bond-order (force field) run on CdZnTe2 [Pmn21] finished: energy relative to the I-42d ordering = 6.255 meV/atom
PBEsol run on Al4NbGa3 [I4/mmm], on the lattice of Zr4NbGa3 finished: N(E) within ~0.2 eV of EF = 0.524 states/eV per atom
r2SCAN+D3(BJ) run on CaS2C2O6H6 [R-3] (remark: doubtful: it includes the strain energy of another functional's geometry) finished: ΔHf = -1.15 eV/atom
BEEF-vdW run on C7H8N4Te [P21], at 3 GPa finished: hole eff. mass (directional harmonic avg.) = 1.870 m0